{"formula": "amorphous In-Ga oxide (In:Ga = 2:1)", "case": "O atom (bonded to 2 In and 1 Ga; 1.50 Å from the defect) at interstitial H (charge -1; as a hydroxyl; nearest metals Ga at 2.4 Å, In at 2.5 Å, In at 2.7 Å, In at 2.7 Å and In at 2.8 Å)", "xc": "LAK on r2SCAN geometries", "remark": "such values missed their lab check; a learned potential made the glass; metals trap two of the electrons, and in HSE06 such forms are almost never as stable as charge +1", "electric quadrupole coupling constant C_Q of the O-17 nucleus [MHz]": 3.23}